[r²SCAN+rVV10] OH-terminated amorphous HfO2 (6.7 OH nm⁻²), reaction O-H* + HfCp(OMe)3 → O-Hf(OMe)3* + CpH (HfCp(OMe)3 = (cyclopentadienyl)trimethoxohafnium) at a full inhibitor layer of aniline (bound by aniline + OH* → C6H6N* + H2O; 4.2 per nm²), less one molecule per cell,, 1.19 nm² cell (remark: not checked against measurements; one patch of a glass that a learned potential made): reaction energy (from the separated reactants to the adsorbed products) = -0.75 eV, reaction energy (from the separated reactants to the separated products) = -0.59 eV